Task: estimate the r2SCAN-D4//ωB97X-D3(BJ) result for the gas-phase dissociative electron attachment e⁻ + Mn(MeCp)(CO) → Mn(MeCp)⁻ + CO (remark: not checked against measurements).
Answer: thermodynamic threshold energy at 0 K 0.80 eV

Task: estimate the RPBE result for the Σ3 (552)/(112)[1-10] asymmetric tilt grain boundary in bcc Ta (remark: the same calculation in r2SCAN missed its lab check; may depend on the cell's size).
Answer: grain-boundary energy, γGB 1.102 J/m2